Simulation summary

According to PBEsol, the (010) surface of Ga2AlAs3 (Imm2) (18.1 Å film) has an EA of 4.3 eV. According to PBEsol, the orthorhombic LiGaS2(1 0 0) surface (d_slab = 16.4 Å) has an EA of 3.6 eV. According to LDA, a (110)-oriented slab of CdSe (thickness of about 9 Å, with substitution of the outermost Se by S) has an EA of 4.9 eV. At the WC level, the trigonal SnGe2(11-20) surface (P3m1, #156) (8.5-Å-thick slab passivated with hydrogen) shows an EA of 3.6 eV. Experimentally, PbTe (cubic, Fm-3m) has an electron affinity of 4.6 eV (298 K). According to vdW-DF-cx, the rock-salt PbTe(0 0 1) surface (Fm-3m, #225) (d_slab = 16.1 Å) has an EA of 3.9 eV. Measurements on SiO2 (amorphous) find an electron affinity of 0.9 eV (298 K). At the PBE+D3 level, the alpha-quartz SiO2(0001) surface (P3221, #154) (d_slab = 5.5 Å) shows an EA of 4.7 eV. In experiments on BN (cubic, F-43m), the electron affinity is -0.3 eV. According to WC, the w-BN(10-10) surface (d_slab = 6.6 Å) has an EA of 1.4 eV. At the HSE06@PBE level, a sheet of Sn2SeTe (C2/m) (1 layer) shows an EA of 3.3 eV.